DFT results

r2SCAN predicts that perovskite SrVO3 has a net spin moment of 0.20 μ_B/atom.